DFT results

Formula; Space group; Method; Result
Y2Pt4P3; I-4m2, tetragonal; r²SCAN; "ε2 at 3 eV excluding the intraband (Drude) term 15; ε2 at 5 eV excluding the intraband (Drude) term 9.5"
Sc2CoIn8; P4/mmm, tetragonal; r²SCAN; "ε2 at 0.5 eV excluding the intraband (Drude) term 44; ε2 at 0.75 eV excluding the intraband (Drude) term 42; ε2 at 1 eV excluding the intraband (Drude) term 46; ε2 at 1.25 eV excluding the intraband (Drude) term 35; ε2 at 1.5 eV excluding the intraband (Drude) term 38; ε2 at 2 eV excluding the intraband (Drude) term 30"
ScNb2Si2; P4/mbm, tetragonal; r²SCAN; "ε2 at 3 eV excluding the intraband (Drude) term 18; ε2 at 5 eV excluding the intraband (Drude) term 11"
Zr2Al; I4/mcm, tetragonal; r²SCAN; "ε2 at 3 eV excluding the intraband (Drude) term 10; ε2 at 5 eV excluding the intraband (Drude) term 7.9"
TiNb2Mo; P4/mmm, tetragonal; r²SCAN; "ε2 at 0.5 eV excluding the intraband (Drude) term 135; ε2 at 0.75 eV excluding the intraband (Drude) term 57; ε2 at 1 eV excluding the intraband (Drude) term 30; ε2 at 1.25 eV excluding the intraband (Drude) term 24; ε2 at 1.5 eV excluding the intraband (Drude) term 27; ε2 at 2 eV excluding the intraband (Drude) term 24"
NbNiIr2; P4/mmm, tetragonal; r²SCAN; "ε2 at 3 eV excluding the intraband (Drude) term 30; ε2 at 5 eV excluding the intraband (Drude) term 10"
HfZr5; P6/mmm, hexagonal; r²SCAN; "ε2 at 0.5 eV excluding the intraband (Drude) term 62; ε2 at 0.75 eV excluding the intraband (Drude) term 48; ε2 at 1 eV excluding the intraband (Drude) term 36; ε2 at 1.25 eV excluding the intraband (Drude) term 34; ε2 at 1.5 eV excluding the intraband (Drude) term 27; ε2 at 2 eV excluding the intraband (Drude) term 23"
Hf2ZrGe; Cmcm; r²SCAN; "ε2 at 0.5 eV excluding the intraband (Drude) term 34; ε2 at 0.75 eV excluding the intraband (Drude) term 25; ε2 at 1 eV excluding the intraband (Drude) term 24; ε2 at 1.25 eV excluding the intraband (Drude) term 26; ε2 at 1.5 eV excluding the intraband (Drude) term 26; ε2 at 2 eV excluding the intraband (Drude) term 23"
Sr3Au11; Immm, orthorhombic; r²SCAN; "ε2 at 3 eV excluding the intraband (Drude) term 7.5; ε2 at 5 eV excluding the intraband (Drude) term 4.7"
HfGeAs; P4/nmm, tetragonal; r²SCAN; "ε2 at 0.5 eV excluding the intraband (Drude) term 28; ε2 at 0.75 eV excluding the intraband (Drude) term 23; ε2 at 1 eV excluding the intraband (Drude) term 21; ε2 at 1.25 eV excluding the intraband (Drude) term 15; ε2 at 1.5 eV excluding the intraband (Drude) term 11; ε2 at 2 eV excluding the intraband (Drude) term 14"
Rh4Pt5Zn; P4/mmm, tetragonal; r²SCAN; "ε2 at 3 eV excluding the intraband (Drude) term 13; ε2 at 5 eV excluding the intraband (Drude) term 4.7"
Ba2PdZn4Ga3; P-4m2; r²SCAN; "ε2 at 3 eV excluding the intraband (Drude) term 11; ε2 at 5 eV excluding the intraband (Drude) term 5.5"
Ca3LaSe4; Cmmm, orthorhombic; r2SCAN+rVV10; "ε2 at 0.5 eV excluding the intraband (Drude) term 0.08; ε2 at 0.75 eV excluding the intraband (Drude) term 0.23; ε2 at 1 eV excluding the intraband (Drude) term 1.5; ε2 at 1.25 eV excluding the intraband (Drude) term 0.58; ε2 at 1.5 eV excluding the intraband (Drude) term 0.75; ε2 at 2 eV excluding the intraband (Drude) term 0.57"
TiRuRh6; P4/mmm, tetragonal; r²SCAN; "ε2 at 3 eV excluding the intraband (Drude) term 23; ε2 at 5 eV excluding the intraband (Drude) term 5.7"
ZrTa3Ru4; Pmmm, orthorhombic; r²SCAN; "ε2 at 0.5 eV excluding the intraband (Drude) term 110; ε2 at 0.75 eV excluding the intraband (Drude) term 50; ε2 at 1 eV excluding the intraband (Drude) term 29; ε2 at 1.25 eV excluding the intraband (Drude) term 22; ε2 at 1.5 eV excluding the intraband (Drude) term 17; ε2 at 2 eV excluding the intraband (Drude) term 18"
Mg3HfIn4; I4/mmm, tetragonal; r²SCAN; "ε2 at 3 eV excluding the intraband (Drude) term 18; ε2 at 5 eV excluding the intraband (Drude) term 3.6"